DFT results

Task: estimate the LDA result for an isolated sheet of BiSb3Se6 (Cm) (1 ML).
Answer: ionization potential (IP) 5.76 eV